Calculations on CrMnF$_6$ (R-3, no. 148) with HSE06 hybrid DFT yield a highest spin magnetic moment among all atomic sites of 3.769 Bohr magnetons.
With HSE06 hybrid DFT, we obtain for SnCoAg$_2$S$_4$ (I-4, no. 82) ((001) biaxial strain, ε = -1%) a highest spin magnetic moment among all atomic sites of 2.572 Bohr magnetons, an E$_{strain}$ of 0.791 meV/atom and an avg. in-plane stress (+ = tension) of -0.546 GPa.